Computed values

orthorhombic CoAgInSb (#31)
functional: PBEsol+DMFT
largest long-lived d-shell local moment in the paramagnetic state: 0.214 μ_B
max. instantaneous d moment: 1.365 μ_B
quasiparticle mass enhancement: 1.375

orthorhombic Fe2Ni5Pd5 (#25), Pmm2 order with 38% unlike pairs
functional: DFT-PBEsol
volume: 12.4 A^3/atom